Simulation summary

crystal	symmetry	theory	remark	result
CaLuZn4	F-43m	TPSS	doubtful: it includes the strain energy of another functional's geometry	formation energy from the elements -0.30 eV atom⁻¹
KBTiO4	I-4	TASK	doubtful	directional harmonic mean hole mass ⟨1/mh*⟩⁻¹ 2.237 mₑ
Fr2TlScCl6	Fm-3m	PBE0-1/3	-	calculated Eg 6.23 eV
Mg4ZnCd3Hg4	P-43m	PBEsol	-	D(E) averaged from about 0.4 eV below to about 0.4 eV above EF 0.376 states/eV per atom; isotropic shear modulus μ (Hill approximation) 7.56 GPa; Young's modulus (Voigt–Reuss–Hill average) 21.56 GPa; stiffness matrix element C11 55.67 GPa; stiffness matrix element C12 45.26 GPa; stiffness matrix element C44 9.70 GPa